r²SCAN+rVV10 predicts that one CO2 molecule in hydrogenated a-SiCN containing 39 atom % H (Si36N22C28H54 supercell) (at one cell's bottleneck, in a ring of 14 Si, 8 C and 6 N atoms, centred 1.98 Å from the nearest atom of the undisturbed glass, closest contact O to H 2.27 Å) (remark: the glass is a bond-switching model; for the intact gas, which may also react with the glass) has a length of the jump through the saddle point of 3.1 Å, a greatest start-to-end displacement of an atom of the glass matrix in the activated hop of 0.7 Å, an Em of that single hop from its higher-energy site (coarser settings) of 0.05 eV and a single-hop migration barrier from the deeper site (coarser settings) of 0.63 eV.
r²SCAN+rVV10 gives one H2 molecule in SiN:H (Si-rich, amorphous, H content 13 at.%, model Si52N56H16) (at one cell's bottleneck, in a ring of 7 Si and 5 N atoms, centred 1.3 Å from the nearest atom of the undisturbed glass, closest contact H to H 1.54 Å) (remark: the glass is a bond-switching model) a length of the jump through the saddle point of 3.8 Å, a greatest start-to-end displacement of an atom of the glass matrix in the activated hop of 0.6 Å, an Em of that single hop from its higher-energy site (coarser settings) of 0.22 eV and a single-hop migration barrier from the deeper site (coarser settings) of 2.36 eV.
r²SCAN+rVV10 gives one Ar atom in ZrSiO4 (amorphous) (at one cell's bottleneck, in a ring of 5 Zr, 4 Si and 9 O atoms, centred 1.83 Å from the nearest atom of the undisturbed glass, closest contact Ar to O 2.57 Å) (remark: a learned potential made the glass; bonds of the glass change) a length of the jump through the saddle point of 4.7 Å, a greatest start-to-end displacement of an atom of the glass matrix in the activated hop of 0.2 Å, an Em of that single hop from its higher-energy site (coarser settings) of 1.05 eV and a single-hop migration barrier from the deeper site (coarser settings) of 1.21 eV.
r²SCAN+rVV10 predicts that one NH3 molecule in hydrogenated a-SiCN containing 21 atom % H (Si46N32C26H28 supercell) (at one cell's bottleneck, in a ring of 7 Si, 2 C and 5 N atoms, centred 1.33 Å from the nearest atom of the undisturbed glass, closest contact H to H 1.70 Å) (remark: the glass is a bond-switching model; bonds of the glass change; for the intact gas, which may also react with the glass; counted from a lower form of the glass; a lower path may be missing) has a length of the jump through the saddle point of 2.5 Å, a greatest start-to-end displacement of an atom of the glass matrix in the activated hop of 1.1 Å, an Em of that single hop from its higher-energy site (coarser settings) of 0.66 eV and a single-hop migration barrier from the deeper site (coarser settings) of 1.56 eV.
r²SCAN+rVV10 gives one H2O molecule in amorphous GeO2 (at one cell's bottleneck, in a ring of 9 Ge and 9 O atoms, centred 2.26 Å from the nearest atom of the undisturbed glass, closest contact H to O 1.86 Å) (remark: a learned potential made the glass; a lower path may be missing) a length of the jump through the saddle point of 2.7 Å, a greatest start-to-end displacement of an atom of the glass matrix in the activated hop of 0.7 Å, an Em of that single hop from its higher-energy site (coarser settings) of 0.03 eV and a single-hop migration barrier from the deeper site (coarser settings) of 0.46 eV.
r²SCAN+rVV10 predicts that one He atom in GeSe (amorphous) (at the bottleneck of one simulation cell, centered 2.5 Å from the nearest atom of the unperturbed glass, shortest guest–host contact He···Se 2.78 Å) (remark: a learned potential made the glass) has a length of the jump through the saddle point of 9.6 Å, a greatest start-to-end displacement of an atom of the glass matrix in the activated hop of 0.2 Å, an Em of that single hop from its higher-energy site (coarser settings) of 0.23 eV and a single-hop migration barrier from the deeper site (coarser settings) of 0.33 eV.
r²SCAN+rVV10 gives one Kr atom in TiSi2O6 (amorphous) (at one cell's bottleneck, in a ring of 2 Ti, 4 Si and 6 O atoms, centred 1.86 Å from the nearest atom of the undisturbed glass, closest contact Kr to O 2.73 Å) (remark: a learned potential made the glass) a length of the jump through the saddle point of 6.5 Å, a greatest start-to-end displacement of an atom of the glass matrix in the activated hop of 0.6 Å, an Em of that single hop from its higher-energy site (coarser settings) of 1.00 eV and a single-hop migration barrier from the deeper site (coarser settings) of 2.25 eV.
r²SCAN+rVV10 predicts that one triplet O2 molecule in amorphous MgSiO3 (at one cell's bottleneck, in a ring of 2 Mg, 4 Si and 6 O atoms, centred 2 Å from the nearest atom of the undisturbed glass, closest contact O to O 2.31 Å) (remark: a learned potential made the glass; bonds of the glass change; the search can miss sites where the gas takes an electron or reacts; a lower path may be missing) has a length of the jump through the saddle point of 1.4 Å, a greatest start-to-end displacement of an atom of the glass matrix in the activated hop of 0.3 Å, an Em of that single hop from its higher-energy site (coarser settings) of 0.00 eV and a single-hop migration barrier from the deeper site (coarser settings) of 0.45 eV.